Simulation summary

[r²SCAN] rhombohedral TiTa₃Nb₂Ge₃ (R3, no. 146) (remark: doubtful: the cell and its end members may not have kept one structure): mixing energy relative to TiNb₅Ge₃ and TiTa₅Ge₃ in the R3 structure = 5.531 meV atom⁻¹
[r²SCAN] rhombohedral TiTa₂Nb₃Ge₃ (R3, no. 146) (remark: doubtful: the cell and its end members may not have kept one structure): mixing energy relative to TiNb₅Ge₃ and TiTa₅Ge₃ in the R3 structure = -1.255 meV atom⁻¹